Simulation summary

Task: estimate the r²SCAN+rVV10 result for Si:Hf0.75Zr0.25O2 in the antipolar Pbca phase, 3.12 cation% Si (relaxed lattice parameters and positions (zero stress), one Hf23Zr8SiO64 SQS, no configurational averaging).
Answer: effective coordination number of Si 4.7, mean bond length of Si 1.768 Å, effective coordination number of Hf 6.8, mean bond length of Hf 2.132 Å, effective coordination number of Zr 6.8 and mean bond length of Zr 2.145 Å